According to GW (G₀W₀@PBE), ordered Sn0.5Si0.5C in P3m1 (on the lattice of PbSiC2) has a calculated direct gap Eg,dir of 2.246 eV.